{"formula": "benzaldehyde adsorbed on amorphous SiO2 with 2.1 OSiMe3 and 2.1 OH per nm²", "case": "coverage 0.69 per nm², intact", "xc": "r2SCAN+rVV10", "remark": "one small patch, and a learned potential made the glass; the surface is metastable, as it has a lower form; at best metastable, as a reacted form is lower in r2SCAN+rVV10", "O-H(surf)···O hydrogen bond length (shortest, H···O) [angstrom]": 1.68, "largest Δr(C–C) upon adsorption [angstrom]": -0.017, "largest change in C-O bond length on adsorption [angstrom]": 0.012}